{"compound": "zinc titanium nitride", "space_group": "#156", "method": "PBEsol+U", "⟨ε∞⟩": 11.85, "n_avg (long-wavelength limit, mean over directions)": 3.442}
{"compound": "L21 TiCu2In", "method": "GGA-PBEsol", "λep": 0.272, "electronic mean free path at room temperature [nm]": 6.659}